First-principles data

CsLiPbCl6 (P312) by r²SCAN+rVV10 shifted to the HSE06 gap => refractive index at 589 nm (across c) 1.86, refractive index at 589 nm (along c) 1.80
HfNbRu2 (P4/mmm) by DFT-r2SCAN => energy of formation -0.5 eV/atom
Sc₆TeSe₂S₃ (C2/m) by DFT-r2SCAN => permittivity at 633 nm (ε1) -4.2, permittivity at 633 nm (ε2) 10
Li3Cr2ZrS6 (C2/m) by DFT-r2SCAN => theoretical band gap 0.0 eV
HfNiCuIn (F-43m) by DFT-r2SCAN => unscreened plasma energy of free electrons 3.88 eV, lowest plasmon 13.66 eV, interband onset 0.40 eV, plasmonic quality −ε1/ε2 at 633 nm 0.09, sunlight absorbed by an opaque piece 49 %, daylight through a 10 nm film 37 %
La₂Ru₂In (Immm) by DFT-r2SCAN => electrons per atom (filled shells, La 5d) 2.1, band centre from the Fermi level (filled shells, La 5d) -1.97 eV, electrons per atom (filled shells, La 4f) 0.2, band centre from the Fermi level (filled shells, La 4f) -1.40 eV, electrons per atom (filled shells, Ru 4d) 7.4, band centre from the Fermi level (filled shells, Ru 4d) -1.81 eV
Cu2MnTe3 (P21/m) by r²SCAN+rVV10 => electrons per atom (filled shells, Te 5p) 4.5, band centre from the Fermi level (filled shells, Te 5p) -2.96 eV
RbKSnSeS₂ (P1̄) by r²SCAN+rVV10 => gap slope with pressure 45.3 meV/GPa, theoretical gap slope with log volume -0.81 eV, theoretical least direct gap slope with log volume 0.04 eV, hydrostatic bulk modulus 17.8 GPa
K₂AcBiS₄ (P2/m) by r²SCAN+rVV10 => electron mass (along b) 0.20 m_e, electron mass (at 19° from the normal to the bc plane) 1.0 m_e, electron mass (at 19° from c) 2.4 m_e
Sm₃NpN₄ (P2/c) by DFT-HSE06 (remark: 4f levels left out) => theoretical band gap 0.0 eV
MnCoRuZn (F-43m) by DFT-r2SCAN => nearest neighbours (Co–Zn) 2.54 Å, nearest neighbours (Mn–Ru) 2.54 Å
Sc₂ZrPtO (P4/mmm) by DFT-r2SCAN => permittivity at 633 nm (ε1) 1.4, permittivity at 633 nm (ε2) 15
K₃SiPo₃ (C2/m) by r²SCAN+rVV10 => theoretical least direct gap with spin-orbit coupling 1.44 eV
Rh2TaAl (I4/mmm) by DFT-r2SCAN => resistivity times mean free path along worst axis 29.1 ×10⁻¹⁶ Ω m²
Tl₂UO₂S₂ (C2/m) by r²SCAN+rVV10 => energy of formation -1.7 eV/atom
CaY₃In₄ (R3̄m) by DFT-r2SCAN => bulk modulus 56 GPa